compound  method  remark  result
Σ99(557) symmetric tilt grain boundary with rotation axis [1-10] in fcc gold  RPBE  the same calculation in r2SCAN missed its lab check; a lower structure may exist; may depend on the cell's size  interfacial energy of the grain boundary 0.231 J/m²
asymmetric 48.2° grain boundary (5 -7 1)/(-1 -1 1) (Σ15) in fluorite PtAl2  r2SCAN meta-GGA  not checked against measurements  specific grain boundary energy 0.84 J/m²
symmetric Σ83(119)[1-10] tilt boundary in fcc-Cu  RPBE  the same calculation in r2SCAN missed its lab check; may depend on the cell's size  interfacial energy of the grain boundary 0.584 J/m²
Σ25 (710)[001] symmetric tilt grain boundary in β-Sn  DFT (PBEsol)  the same calculation in r2SCAN missed its lab check; a lower structure may exist; sensitive to the k-points; may depend on the cell's size; the boundary is a wide layer  interfacial energy of the grain boundary 0.209 J/m²
asymmetric 35.4° grain boundary (1 -4 1)/(-11 -4 5) (Σ27) in CsCl-type OsAl  r2SCAN meta-GGA  not checked against measurements  specific grain boundary energy 1.72 J/m²
Σ13 (31-40)[0001] symmetric tilt grain boundary in hcp Os  r2SCAN meta-GGA  this method missed its lab check  specific grain boundary energy 2.424 J/m²; excess volume per unit area 0.35 Å
Σ3(11-1)/(-1-15)[1-10] asymmetric tilt GB in diamond cubic C  r2SCAN meta-GGA  not checked against measurements; a lower structure may exist; the boundary was relaxed in a higher electronic state  interfacial energy of the grain boundary 3.313 J/m²; excess volume per unit area 0.29 Å
(22-41) twin boundary in TaN of WC structure type  DFT (PBEsol)  not checked against measurements  interfacial energy of the grain boundary 3.079 J/m²
asymmetric 46.4° grain boundary (12 -11 5)/(16 -3 -5) (Σ29) in CsCl-type RuAl  DFT (PBEsol)  not checked against measurements  specific grain boundary energy 1.84 J/m²
Σ43 (761)[-111] symmetric tilt grain boundary in bcc W  DFT (PBEsol)  the same calculation in r2SCAN missed its lab check  interfacial energy of the grain boundary 2.113 J/m²
Σ25 (534)[11-2] symmetric tilt grain boundary in CsCl-type RhAl  r2SCAN meta-GGA  not checked against measurements  specific grain boundary energy 1.637 J/m²; excess volume per unit area 0.42 Å
the Σ9 (110) twist grain boundary in fcc Rh  DFT (PBEsol)  the same calculation in r2SCAN missed its lab check  interfacial energy of the grain boundary 1.861 J/m²